Simulation summary

[r2SCAN+rVV10] RuAl(100)/Cu₂ZnGeTe₄(001) interface: shortest interatomic distance across the interface = 2.41 Å, interface dipole potential = -0.631 eV
[r2SCAN+rVV10] Fm-3m CoSi2(110) on Pbcn Mo2C(010): interfacial work of separation = 4.10 J/m2, shortest interatomic distance across the interface = 1.90 Å, Φ(CoSi₂) − Φ(Mo₂C) = 0.656 eV
[r2SCAN+rVV10] CoAsS(100)/Ca₃Ti₂O₇(100) interface, fit 2: interfacial work of separation = 0.701 J/m2, shortest interatomic distance across the interface = 1.89 Å, interface dipole potential = 3.46 eV
[r2SCAN+rVV10 with HSE06 band edges] AlGaAs₂(001) [zincblende (100)] with a Co₂MnGe(100) overlayer, fit 3 (remark: this method failed a lab check: a barrier's change between two metals on one substrate): n-type Schottky barrier = 1.30 eV, p-type Schottky barrier = 0.451 eV
[r2SCAN+rVV10] Pmmn CuTe(001) on F-43m BeSe(110): shortest interatomic distance across the interface = 3.66 Å, interface dipole potential = -0.0431 eV
[r2SCAN+rVV10] P63/mmc Zr(10-10) on I4/mcm Mo5Ge3(100): interfacial work of separation = 3.34 J/m2, shortest interatomic distance across the interface = 2.46 Å, Φ(Zr) − Φ(Mo₅Ge₃) = -0.392 eV
[r2SCAN+rVV10 with HSE06 band edges] La₂O₂Se(0001) deposited on cubic HfO₂(110), fit 2: VBO (La₂O₂Se − HfO₂) = 1.19 eV, CBO (La₂O₂Se − HfO₂) = -0.984 eV
[r2SCAN+rVV10 with HSE06 band edges] monolayer antimonene on HfSiS (remark: this method failed a lab check: a barrier's change between two contacts, against spectra): n-type Schottky barrier = 1.19 eV, p-type Schottky barrier = 0.279 eV
[r2SCAN+rVV10] Cu₃GeTe₄ (I-42m, no. 121): G = 22 GPa, elastic modulus (E) = 58 GPa
[r2SCAN+rVV10 with HSE06 band edges] Fm-3m Co2FeGa(111) on R-3m GaGeTe(0001) (remark: this method failed a lab check: a barrier's change between two metals on one substrate): n-type Schottky barrier = 0.253 eV, p-type Schottky barrier = 0.551 eV
[r2SCAN+rVV10] TiNiSn(100)/NiO(100) interface: interfacial work of separation = 1.58 J/m2, shortest interatomic distance across the interface = 1.85 Å, interface dipole potential = -0.343 eV
[r²SCAN] CuAl2-type In₂Ag: G = 19 GPa, elastic modulus (E) = 51 GPa